Simulation summary

An O atom (neighbours Ga at 1.83 Å (which has 4 O), Ga at 2.02 Å (4 O), Zn at 2.12 Å (4 O), In at 2.14 Å (5 O); 1.69 Å from the defect) at an O vacancy (charge +2; the missing O was bonded to 1 In, 1 Ga and 2 Zn; nearest metals Ga at 1.9 Å, In at 2.4 Å, Zn at 2.4 Å, Zn at 2.9 Å and Zn at 3.0 Å) in amorphous InGaZnO_x (In/Ga/Zn molar ratio 3/1/2) was studied in r2SCAN with a full core hole (remark: such values missed their lab check; a learned potential made the glass; includes a lasting rearrangement of the glass), where its O K-edge onset energy relative to that of the same atom in the defect-free cell equals 0.51 eV and its shift of the intensity-weighted mean energy of the O K-edge absorption vs. the same atom with the defect absent equals 0.34 eV. The initial uptake of MoCl5 after the inhibitor bis(dimethylamino)dimethylsilane (100 Pa; a full layer wherever it stays) on bare C54-TiSi₂(001) substrate against an amorphous SiO₂ substrate with 4.1 × 10¹⁴ OH/cm² (precursor pressure of 10 Pa) was studied in transition-state theory on optB88-vdW//r2SCAN+rVV10 (no better than guessing on published processes) (remark: r2SCAN+rVV10 missed its lab check on sticking probabilities; first steps on ideal surfaces, not a film's selectivity; one patch of a glass that a learned potential made; the slab has a lower form; this approach missed its lab check on selectivity), where its log10(rate on TiSi₂(001) / rate on SiO₂) at 250 °C equals 6.6. Within r²SCAN, interstitial arsenic in zinc-blende GaAs (F4̄3m) (defect charge of +1) (remark: such values missed their lab check; one k-point can split like atoms by about 0.3 eV) is found to have an initial-state chemical shift of the arsenic 3d binding energy for one atom 0.0 Å from the centre of the defect, referenced to the perfect lattice of 0.42 eV, a ΔE_B(As 3d) relative to the perfect crystal (initial state, mean of 2 atoms 2.4 Å from the defect centre) of 0.54 eV, an initial-state chemical shift of the arsenic 3d binding energy for one atom 3.3 Å from the centre of the defect, referenced to the perfect lattice of 0.19 eV, an initial-state chemical shift of the arsenic 3d binding energy for one atom 3.4 Å from the centre of the defect, referenced to the perfect lattice of 0.20 eV, a ΔE_B(As 3d) relative to the perfect crystal (initial state, mean of 2 atoms 3.7 Å from the defect centre) of 0.24 eV and an initial-state chemical shift of the arsenic 3d binding energy for one atom 4.2 Å from the centre of the defect, referenced to the perfect lattice of 0.40 eV. a (202̄3) twin in MoP (WC prototype) was studied in RPBE (remark: not checked against measurements), where its work of separation (W_sep) equals 3.03 J/m^2.